Computed values

Formula & Space group & Method & Remark & E$_{form}$ [eV atom⁻¹] \\
\hline
TiMo$_{2}$WSe$_{8}$ & P-6m2, #187 & vdW-DF-cx & doubtful: it includes the strain energy of another functional's geometry & -0.7 \\
CrWP$_{2}$Cl$_{2}$ & P-6m2, #187 & rev-vdW-DF2 & - & 0.0 \\
CoTi$_{3}$Si$_{8}$ & Pm-3m, #221 & DFT-PBE & - & -0.1 \\
NbBiBa$_{2}$O$_{6}$ & I4/m, #87 & DFT-PBE & doubtful: it includes the strain energy of another functional's geometry & -2.4 \\